DFT results

The reaction Ge-S + H2O → Ge-OH + H-S of one molecule with one Ge-S bond in amorphous GeS2 (at one 2.26 Å bond picked as typical, with the attacked Ge bonded to 4 S, and the leaving S to 2 Ge at an angle of 82° to the bond) was studied in r2SCAN on r2SCAN+rVV10 geometries (remark: not checked against measurements; a learned potential made the glass), where its energy of the molecule beside the bond before it reacts (relative to the free gas and the empty glass) equals 0.13 eV. Within PBE0-D3(BJ) on r2SCAN+rVV10 geometries, the reaction Si-C + H2 → Si-H + H-C of one molecule with one Si-C bond in amorphous Si36N22C28H54 (SiCN:H, [H] = 39 at.%) (local environment of one typical 1.92 Å bond: 2 N and 2 C around the attacked Si, 4 Si around the leaving C, whose remaining bonds make 98°, 106° and 108° with that bond) (remark: not checked against measurements; the glass is a bond-switching model) is found to have an energy of the molecule beside the bond before it reacts (relative to the free gas and the empty glass) of -0.13 eV. The reaction B-O + H2 → B-H + H-O of one molecule with one B-O bond in amorphous Si28B6P4O75 (BPSG, 3 B : 2 P : 14 Si) (for one 1.35 Å bond taken as typical, with O (linking 1 B and 1 Si at 149°) displaced from the attacked B (3-fold coordinated by O)) was studied in r2SCAN on r2SCAN+rVV10 geometries (remark: not checked against measurements; the glass is a bond-switching model), where its energy of the molecule beside the bond before it reacts (relative to the free gas and the empty glass) equals -0.01 eV. Within rev-vdW-DF2 on r2SCAN+rVV10 geometries, the reaction Si-O + HF → Si-F + H-O of one molecule with one Si-O bond in amorphous SiO2 of ordinary density, built by bond switching (at one 1.62 Å bond picked for a low transition state, with the attacked Si bonded to 4 O, and the leaving O to 2 Si at an angle of 122° to the bond) (remark: not checked against measurements; the glass is a bond-switching model) is found to have an energy of the molecule beside the bond before it reacts (relative to the free gas and the empty glass) of -0.39 eV. Within r2SCAN on r2SCAN+rVV10 geometries, the reaction Si-O + HF → Si-F + H-O of one molecule with one Si-O bond in organosilicate glass (SiCOH) with two methyl groups to three Si (modelled as Si27C18O45H54) (at one 1.61 Å bond picked as typical, with the attacked Si bonded to 4 O, and the leaving O to 2 Si at an angle of 145° to the bond) (remark: not checked against measurements; the glass is a bond-switching model) is found to have an energy of the molecule beside the bond before it reacts (relative to the free gas and the empty glass) of -0.38 eV. The reaction P-O + HCl → P-Cl + H-O of one molecule with one P-O bond in phosphosilicate glass with one P to eight Si (modelled as Si32P4O74) (at one 1.58 Å bond picked for a low transition state, with the attacked P bonded to 4 O, and the leaving O to 1 P and 1 Si at an angle of 137° to the bond) was studied in rev-vdW-DF2 on r2SCAN+rVV10 geometries (remark: not checked against measurements; the glass is a bond-switching model), where its energy of the molecule beside the bond before it reacts (relative to the free gas and the empty glass) equals -0.08 eV. Within r2SCAN+rVV10, the reaction Si-C + NH3 → Si-NH2 + H-C of one molecule with one Si-C bond in amorphous Si46N32C26H28 (SiCN:H, [H] = 21 at.%) (at one 1.96 Å Si–C bond selected for a low transition-state energy, attacked Si coordinated by 1 H and 3 C, leaving C by 4 Si at 87°, 99° and 117° to that bond) (remark: not checked against measurements; the glass is a bond-switching model; this glass's gap and easiest reactions may be those of defects) is found to have an energy of the molecule beside the bond before it reacts (relative to the free gas and the empty glass) of -0.33 eV. The reaction B-C + NH3 → B-NH2 + H-C of one molecule with one B-C bond in amorphous SiBCN with 8% H (modelled as Si28B24N54C8H10) (at one 1.57 Å bond picked as typical, with the attacked B bonded to 2 N and 1 C, and the leaving C to 2 B and 2 Si at angles of 108°, 113° and 114° to the bond) was studied in r2SCAN+rVV10 (remark: not checked against measurements; the glass is a bond-switching model; this glass's gap and easiest reactions may be those of defects), where its energy of the molecule beside the bond before it reacts (relative to the free gas and the empty glass) equals -0.33 eV. Within rev-vdW-DF2 on r2SCAN+rVV10 geometries, the reaction Si-C + HCl → Si-Cl + H-C of one molecule with one Si-C bond in Si32C16O48H32 supercell representing OSG (SiCOH) with one CH2 bridge per three oxygen bridges (scission of one 1.87 Å bond chosen for its low-lying transition state, with 2 O and 2 C around the attacked silicon and 2 H and 2 Si around the leaving carbon, whose other bonds lie 108°, 108° and 120° from it) (remark: not checked against measurements; the glass is a bond-switching model) is found to have an energy of the molecule beside the bond before it reacts (relative to the free gas and the empty glass) of -0.26 eV. The reaction Si-CH3 + H2 → Si-H + CH4 of one molecule with one Si-CH3 bond in non-crystalline SiC hydrogenated to 42 at.% H (cell formula Si40C44H60) (at one 1.89 Å bond picked for a low transition state, with the attacked Si bonded to 3 C and 1 Si, and the leaving C to 3 H and 1 Si at angles of 107°, 107° and 119° to the bond) was studied in r2SCAN+rVV10 (remark: not checked against measurements; the glass is a bond-switching model), where its energy of the molecule beside the bond before it reacts (relative to the free gas and the empty glass) equals 0.32 eV. The reaction Si-O + NH3 → Si-NH2 + H-O of one molecule with one Si-O bond in a-Si2N2O (site selected for a low-energy activated complex, Si–O distance 1.63 Å, first shell of 3 O and 1 N for the attacked Si and 2 Si for the leaving O, Si–O–Si = 122°) was studied in r2SCAN+rVV10 (remark: not checked against measurements; a learned potential made the glass), where its energy of the molecule beside the bond before it reacts (relative to the free gas and the empty glass) equals -1.04 eV. Within r2SCAN on r2SCAN+rVV10 geometries, the reaction Si-H + H2 → Si-H + H2 of one molecule with one Si-H bond in hydrogenated amorphous silicon nitride (SiN:H) with 20% H (modelled as Si44N62H26) (at one 1.49 Å bond picked for a low transition state, with the attacked Si bonded to 1 H and 3 N, and the leaving H to 1 Si) (remark: not checked against measurements; the glass is a bond-switching model) is found to have an energy of the molecule beside the bond before it reacts (relative to the free gas and the empty glass) of 0.06 eV.